compound	symmetry	case	theory	remark	result
4H-SiC	P6₃mc	vacancy–B defect pair (V_Si–B_C), hexagonal Si site plus cubic (k) C site, M(q = +3) = 0 μ_B, M(q = +2) = 1 μ_B	HISS	it has rearranged away from the named sites; the spin is unsure; may be a broken-symmetry spin state; one charge is never the lowest (negative U); such values missed their lab check	vertical emission energy if radiative (electron capture at charge +3) 2.16 eV; vertical photoionization energy (electron release from charge +2) 3.05 eV; vertical emission energy if radiative (hole capture at charge +2) 0.63 eV; vertical photoionization energy (hole release from charge +3) 1.52 eV
monoclinic HfO₂	-	vacancy–C defect pair (V_O–C_O), at O sites with 3 Hf neighbors (average 2.08 Å) and 3 Hf neighbors (average 2.08 Å), spin moment 1 μB in the +3 charge state and 0 μB in the +2 charge state, with the +2 charge state in a metastable structure	r2SCAN	it has rearranged away from the named sites; one charge is never the lowest (negative U); such energies were too low in their lab check	vertical emission energy if radiative (electron capture at charge +3) 1.43 eV; vertical photoionization energy (electron release from charge +2) 3.69 eV